* Y₃ScO₆ (yttrium scandium oxide) (Ia3̄), carriers: electrons: HSE electron mass in HSE06, in the lightest direction 0.67 mₑ, electron mass in HSE06, in the heaviest direction 0.67 mₑ, assured density-of-states mass of the electrons in HSE06 0.64 mₑ, complexity factor of the electrons in HSE06 0.9, assured complexity factor of the electrons in HSE06 0.9, least vertical distance from the electrons' band to the next, near its edge, in HSE06 0.64 eV
* La₆UO₁₂ (lanthanum uranium oxide) (R3̄): HSE (remark: or more) electron mass in HSE06, in the lightest direction 50 mₑ, electron mass in HSE06, in the heaviest direction 50 mₑ
* In₆WO₁₂ (indium tungsten oxide) (R3̄), carriers: electrons: HSE electron mass in HSE06, in the lightest direction 0.28 mₑ, electron mass in HSE06, in the heaviest direction 0.30 mₑ, assured density-of-states mass of the electrons in HSE06 0.28 mₑ, complexity factor of the electrons in HSE06 1, assured complexity factor of the electrons in HSE06 1, least vertical distance from the electrons' band to the next, near its edge, in HSE06 0.85 eV
* In₂TeSe₂ (I4₁md), carriers: electrons: HSE electron mass in HSE06, in the lightest direction 0.21 mₑ, electron mass in HSE06, in the heaviest direction 0.22 mₑ, assured density-of-states mass of the electrons in HSE06 0.20 mₑ, complexity factor of the electrons in HSE06 0.9, assured complexity factor of the electrons in HSE06 0.9, least vertical distance from the electrons' band to the next, near its edge, in HSE06 0.49 eV
* La₄Bi₂O₉ (lanthanum bismuth oxide) (P1), carriers: electrons: HSE electron mass in HSE06, in the lightest direction 1.19 mₑ, electron mass in HSE06, in the heaviest direction 2.82 mₑ, assured density-of-states mass of the electrons in HSE06 1.49 mₑ, complexity factor of the electrons in HSE06 0.9, assured complexity factor of the electrons in HSE06 0.9, least vertical distance from the electrons' band to the next, near its edge, in HSE06 0.24 eV
* Y₂Ge₂O₇ (P4₁2₁2), carriers: electrons: HSE electron mass in HSE06, in the lightest direction 0.38 mₑ, electron mass in HSE06, in the heaviest direction 0.52 mₑ, assured density-of-states mass of the electrons in HSE06 0.46 mₑ, complexity factor of the electrons in HSE06 1, assured complexity factor of the electrons in HSE06 1, least vertical distance from the electrons' band to the next, near its edge, in HSE06 1.1 eV
* Sr₄TiSn₅O₁₆ (strontium titanium tin oxide) (Cm), carriers: electrons: HSE electron mass in HSE06, in the lightest direction 0.38 mₑ, electron mass in HSE06, in the heaviest direction 0.74 mₑ, assured density-of-states mass of the electrons in HSE06 0.46 mₑ, complexity factor of the electrons in HSE06 1, assured complexity factor of the electrons in HSE06 1, least vertical distance from the electrons' band to the next, near its edge, in HSE06 0.53 eV
* Ba₆Ga₂O₈(O₂) (I4/m), carriers: electrons: HSE electron mass in HSE06, in the lightest direction 0.74 mₑ, electron mass in HSE06, in the heaviest direction 2.61 mₑ, assured density-of-states mass of the electrons in HSE06 2.42 mₑ, complexity factor of the electrons in HSE06 2.3, assured complexity factor of the electrons in HSE06 2.3, least vertical distance from the electrons' band to the next, near its edge, in HSE06 1.69 eV